Calculated properties

## ordered Sn$_{0.5}$Ge$_{0.5}$Si$_2$P$_4$ in Pm
PBE results
cell volume per atom: 22 Å3/atom

## ordered In$_{0.5}$Ga$_{0.5}$Te in P$\bar{6}$m2
PBE+D3(BJ) results
cell volume per atom: 33 Å3/atom

## Sn$_2$Si in Imm2
GFN1-xTB (tight binding) results
cell volume per atom: 29 Å3/atom

## K2SbNbO6 in P4/mmm, -0.8% biaxial strain in the (001) plane
PET-OMAD-S (machine-learned potential) results
cell volume per atom: 12 Å3/atom